According to HSE06-D3//r²SCAN+rVV10, SiMe3(NMe2) adsorbed on bare monoclinic ZrO2(001) (molecular adsorbate, areal density 0.93 nm⁻²) (remark: not checked against measurements; the surface is metastable, as it has a lower form; a bond of the surface opens) has an energy of adsorption, negative when adsorption is favorable of -2.03 eV. According to rev-vdW-DF2//r²SCAN+rVV10, the reaction Hf(NH2)2* + Cl* + NH3(g) → Hf(NH2)3* + HCl(g) at a top Hf atom (originally bonded to 4 O and 3 Cl) on chlorine-terminated m-HfO<sub>2</sub>(-111) with a Cl surface density of 9.2 nm⁻² (A = 1.31 nm² per surface cell) (remark: not checked against measurements; includes the strain of a crowded layer; may include a rearrangement of the surface) has a ΔE<sub>uptake</sub> of the ligand of 0.36 eV. At the r²SCAN+rVV10 level, a Ga dangling bond with two As and one O back-bond near the Al<sub>2</sub>O<sub>3</sub>/cation-terminated In<sub>0.5</sub>Ga<sub>0.5</sub>As(001) interface (0.5 Å into the In0.5Ga0.5As from interface 1, the upper cation-terminated (001) face of In0.5Ga0.5As against Al2O3, total charge 0, reaction: Ga-H + H′2 → Ga-H′ + HH′) (remark: one path at one site in one model; not checked against measurements) shows an E<sub>rel</sub> of the initial state (ref. charge-neutral passivated site alone and free H<sub>2</sub>) of -0.15 eV, a transition-state energy E<sub>TS</sub> referenced to the isolated neutral passivated dangling bond and H<sub>2</sub>(g) of 1.21 eV and an E<sub>FS</sub> relative to isolated neutral passivated site + H<sub>2</sub>(g) of -0.12 eV. At the DFT-r2SCAN level, Mn replacing Ni at the Σ9 (221) symmetric tilt boundary about [1-10] in CsCl-type NiAl (site of lowest segregation energy, one solute atom per 0.74 nm²) shows a nearest Al neighbour distance from the Mn solute of 2.51 Å, a nearest Ni neighbour distance from the Mn solute of 2.54 Å, a Bader charge of the manganese solute of -0.51 e, a μ<sub>Hirshfeld</sub>(Mn solute) of 3.20 μB and an atomic volume of the Mn solute (Voronoi) of 12.6 Å3.